Calculated properties

Within DFT-HSE06, a thin film exposing the (112̄0) face of VTlF₂ (slab thickness of about 10 Å, indexed in the ordered cell, Tl atoms nearest the surface replaced with In) is found to have a density of states within about 0.2 eV of the Fermi energy of 0.122 states/eV per atom, a spin polarization near the Fermi level of 8.53 % and a largest atomic spin magnetic moment of 2.424 μ_B.
Within AM05, Mg2Ni3As (space group R-3m) is found to have a density of states within about 0.4 eV of the Fermi energy of 0.502 states/eV per atom.